First-principles data

With DFT (r2SCAN), we obtain for the (110) facet of TiAu2Al (space group #225) (6.8 Å film) a surface energy of 1.37 J/m². With SevenNet-0 (machine-learned potential), we obtain for the (110) facet of Fe2NiGa (space group #216) (4.0 Å film) a surface energy of 1.70 J/m². With DFT (PBEsol), we obtain for the (110) facet of Ir3CoSi2 (space group #26) (10.4 Å film) a surface energy of 2.60 J/m². Calculations on the (100) surface of MgAl2GeO6 (space group C2/c) (7.9 Å film) with DFT (r2SCAN) (remark: doubtful: it includes the strain energy of another functional's geometry) yield a surface energy of 0.42 J/m². Calculations on the (11-20) surface of BaSrZnAl (space group R3m) (6.7 Å film) with HSE12 (remark: doubtful: it includes the strain energy of another functional's geometry) yield a surface energy of 0.57 J/m². Calculations on the (001) surface of FePt2 (space group I4/mmm) (17.0 Å film) with hybrid DFT (HSE06) (remark: doubtful: it includes the strain energy of another functional's geometry) yield a surface energy of 1.45 J/m². Calculations on the (001) facet of PtSbAs (space group #198) (15.6 Å film) with DFT (PBEsol) yield a surface energy of 1.07 J/m². Calculations on the (001) facet of Mg8AuAl2 (space group #71) (21.4 Å film) with DFT (r2SCAN) yield a surface energy of 0.76 J/m². With hybrid DFT (HSE06), we obtain for the (010) surface of Rh5Al (space group Cmmm) (11.4 Å film) (remark: doubtful: it includes the strain energy of another functional's geometry) a surface energy of 2.28 J/m². Calculations on the (101) facet of copper(II) sulfate (CuSO4) (space group #112) (3.9 Å film) with hybrid DFT (HSE06) (remark: doubtful: it includes the strain energy of another functional's geometry) yield a surface energy of 0.09 J/m². Calculations on the (110) surface of rock-salt SnSe (space group Fm-3m) (8.4 Å film) with DFT (PBEsol) yield a surface energy of 0.32 J/m². With BEEF-vdW, we obtain for the (010) facet of Cu2Zn3 (space group #43) (9.2 Å film) (remark: doubtful: it includes the strain energy of another functional's geometry) a surface energy of 1.04 J/m². Calculations on the (10-10) facet of In2AlAs3 (space group #164) (10.2 Å film) with DFT (PBEsol) yield a surface energy of 0.65 J/m². Calculations on the (11-20) facet of La6RhCo (space group #148) (10.1 Å film) with DFT (r2SCAN) yield a surface energy of 0.79 J/m². Calculations on the (110) facet of LiTl (space group #221) (7.2 Å film) with HISS (remark: doubtful: it includes the strain energy of another functional's geometry) yield a surface energy of 0.57 J/m². With rev-vdW-DF2, we obtain for the (11-20) facet of tin ditelluride (SnTe2) (space group #164) (10.7 Å film) a surface energy of 0.44 J/m². Calculations on the (100) facet of U2W (space group #139) (8.5 Å film) with PBEsol+D3(BJ) yield a surface energy of 3.79 J/m². With DFT (PBEsol), we obtain for the (001) surface of TlI3 (space group Pnma) (4.8 Å film) a surface energy of 0.08 J/m². Calculations on the (001) facet of Sb5Se8 (space group #216) (17.5 Å film) with MACE-MPA-0 (machine-learned potential) yield a surface energy of 0.08 J/m². With DFT (LDA), we obtain for the (11-20) facet of Hf2Ni3CuAl2 (space group #156) (6.1 Å film) (remark: doubtful: it includes the strain energy of another functional's geometry) a surface energy of 2.59 J/m². With DFT (r2SCAN), we obtain for the (11-20) facet of Zr2BTe (space group #194) (3.6 Å film) a surface energy of 1.41 J/m². With SevenNet-0 (machine-learned potential), we obtain for the (110) facet of Ti2Pd3 (space group #63) (17.8 Å film) a surface energy of 1.29 J/m². Calculations on the (10-10) facet of Ni3Cu2Ga (space group #164) (10.3 Å film) with DFT (LDA) (remark: doubtful: it includes the strain energy of another functional's geometry) yield a surface energy of 2.32 J/m². Calculations on the (110) facet of Pb3Sn2S3Se2 (space group #107) (11.8 Å film) with PET-MAD-S 1.6 (machine-learned potential) yield a surface energy of 0.10 J/m².